First-principles data

β-Si3N4(0001) functionalized with NH2 at 6.0/nm² and NH at 6.0/nm², band of the Si-N stretch of NH2 bonded to Si (mixed with the rock of CH3 bonded to Si; one mode per cell) at the reacting site after the step N-H* + SiMe3Cl → N-SiMe3* + HCl, slab model with a cell area of 1.5 nm²
functional: r²SCAN+rVV10
remark: not checked against measurements; the product may have lower forms
infrared intensity (per cell, field normal to the surface): 9.4 km/mol

amorphous oxide of In and Zn in the atomic ratio 2:1, O atom (bonded to 3 In and 1 Zn; 3.46 Å from the defect) at an O vacancy holding two H (charge +2; as one H on metal and a hydroxyl; the missing O was bonded to 4 In; nearest metals In at 2.1 Å, In at 2.3 Å, In at 2.3 Å, In at 2.7 Å and Zn at 3.7 Å)
functional: LAK on r²SCAN geometries
remark: such values missed their lab check; a learned potential made the glass
quadrupole coupling C_Q of ¹⁷O: 1.59 MHz

a free-standing (001) film of 6 cation layers cut from polar orthorhombic (Pca21) HfO2, polar axis c, 1×2 cell, with 2 × (OH⁻ added on the positive face and H⁺ added on the negative face), doped with 2 Sm for Hf and 1 O vacancy per 52 Å² cell, dopants in the outermost cation layer at the polarization's negative face
functional: one-shot HSE06 on r²SCAN+rVV10 orbitals and geometries
remark: not checked against measurements
solution energy (taking up bixbyite Sm2O3 and giving off monoclinic HfO2): -0.545 eV per Sm

gas-phase dissociative ionization e⁻ + NiF(iPr-amd) → Ni(iPr-amd) + F⁺ + 2 e⁻, iPr-amd: N,N'-diisopropylacetamidinato
functional: PBE0-D3(BJ)//ωB97X-D3(BJ)
remark: not checked against measurements
thermochemical threshold energy at 0 K: 22.44 eV

4H-SiC [P6_3mc], complex of a Mg substitutional on Si and a B substitutional on Si, Si(k) and Si(k) sites, total magnetization 3 μ_B (q = 0) and 2 μ_B (q = -1), metastable structure at q = -1
functional: r²SCAN
remark: the spin is unsure; from an extrapolated curve; such barriers missed their lab check, and real ones can be far lower
classical capture barrier from the configuration-coordinate curves (hole capture at charge -1): 0.07 eV

InGaZnO4 [P2/m], complex of a vacancy on the Zn sublattice and a Ga-on-Zn antisite, ordered cations, spin moment of 1 μB in the 0 charge state and 0 μB in the -1 charge state
functional: HSE
remark: one charge is never the lowest (negative U); the carrier changes its orbital on the way; such barriers missed their lab check, and real ones can be far lower
classical capture barrier from the configuration-coordinate curves (electron capture at charge 0): 0.22 eV
Marcus capture barrier (electron capture at charge 0): 0.37 eV
Marcus capture barrier (hole capture at charge -1): 0.00 eV

otherwise H-covered Ge(110), those unreacted Ge-H bonds that were held in place (9 per cell) around the step SiH4(g) → SiH3* + H* (at two bonded surface atoms (bare Ge and bare Ge)), 1.4 nm² cell
functional: finite-field PBEsol
remark: not checked against measurements; the product may have lower forms; each bond is taken as a local mode
summed infrared intensity of their stretches (after the step, field normal to the surface): 115 km/mol

dried amorphous SiO2, with strained, exposed Si and 1.4 free OH per nm², C atom (bonded to 3 H and C; one of 4 alike) of intact adsorbed Si(OEt)4, coverage 0.69 per nm²
functional: PBEsol ΔSCF on r²SCAN+rVV10 geometries
remark: not checked against measurements; one small patch, and a learned potential made the glass; the surface is metastable, as it has a lower form; at best metastable, as a reacted form is lower
core-level C 1s binding-energy shift (relative to C bonded to 3 H and C in gaseous Si(OEt)4): 0.50 eV

wurtzite BeO, B interstitial, in the q = +3 charge state
functional: PBEsol (partly with r²SCAN force constants) + T-matrix
remark: not checked against measurements; the defect's scattering is probably a little low; a charged defect's resonance can depend on the cell's size
lowest resonant phonon-scattering frequency (sharp or broad, from the scattering phase shifts): 5.6 THz

silicon-doped diamond (Fd-3m, 1.56% of C sites substituted, 2.8×10²¹ cm⁻³), periodically doped with neutral impurities, r2SCAN cell parameters from before doping, excluding SOC
functional: TASK on r²SCAN geometries
remark: not checked against measurements
band velocity relative to the undoped band's (corrected for the array's band folding, conduction band, at the level that one electron per dopant would reach): 1.01
spectral weight kept by the unfolded band (conduction band, at the level that one electron per dopant would reach): 91 %
share of the band on Si (conduction band, at the level that one electron per dopant would reach): 2.9 %
share of the band on the replaced atom before doping (conduction band, at the level that one electron per dopant would reach): 1.6 %

As2Se3 [C2/m], Gd substitutional on As, 4i Wyckoff site, 6 Se neighbours, mean distance 2.68 Å
functional: r²SCAN+rVV10
Bader charge of the Gd atom (defect charge 0): 1.81 e

decomposition of chemisorbed or physisorbed CoH(PF3)2 to surface-bound Co(PF3)2 and H on Co/Si-terminated CoSi2(110)
functional: harmonic transition-state theory on optB88-vdW//rev-vdW-DF2
remark: the same calculation in rev-vdW-DF2 missed its lab check on barriers
log10 of the forward rate constant in s⁻¹ (200 °C): 9.9
log10 of the forward rate constant in s⁻¹ (300 °C): 10.5
log10 of the forward rate constant in s⁻¹ (400 °C): 11.0
log10 of the backward rate constant in s⁻¹ (300 °C, per site at unit coverages): 11.0

the reaction Rh(Me-amd)(CO)2* → Rh(CH3NC(CH3)NCH2)(CO)2* + H* on Rh(111) precovered with 5.7 NH per nm², 1.57 nm² cell, Me-amd: N,N'-dimethylacetamidinate
functional: r²SCAN+rVV10//rev-vdW-DF2
remark: the same calculation in rev-vdW-DF2 missed its lab check on clean surfaces' barriers; the slab's lower magnetic state isn't used
activation barrier from the adsorbed reactant: 0.63 eV
energy of the transition state relative to the gas-phase reactant: -2.22 eV
energy of the transition state less that on the clean surface, both relative to the gas: 1.18 eV

gas-phase ion-pair formation e⁻ + Te(NEt2)(OH) → Te(OH)⁻ + NEt2⁺ (rearranged) + e⁻
functional: PBE0-D3(BJ)//ωB97X-D3(BJ)
remark: not checked against measurements
thermochemical threshold energy at 0 K: 5.32 eV

Al(N,N'-dimethylacetamidinate)I2 on Al-terminated Ni2Al3(10-11), Me-amd: N,N'-dimethylacetamidinate
functional: detailed balance with unit sticking on optB88-vdW//rev-vdW-DF2
remark: the same calculation in rev-vdW-DF2 missed its lab check on binding energies; an adsorbate has partly split; some starts fell apart, so it may be short-lived
log10 of the desorption rate constant in s⁻¹ (200 °C): -9.0
log10 of the desorption rate constant in s⁻¹ (300 °C): -3.7
log10 of the desorption rate constant in s⁻¹ (400 °C): -0.1

the gas-phase ion-pair formation e⁻ + NbI5 → NbI4⁺ + I⁻ + e⁻
functional: CCSD(T)//ωB97X-D3(BJ)
remark: not checked against measurements
thermochemical threshold energy at 0 K: 5.39 eV